Simulation summary

## hydroxylated α-Al2O3(0001), with 5.1 terminal OH and 5.1 bridging OH per nm², etch step *Al + *OH + HCl(g) → *Al-Cl + H2O(g) (HCl turning OH into H2O), 1.37 nm² cell
r2SCAN+rVV10 results
length of the new Al-Cl bond in the product: 2.11 Å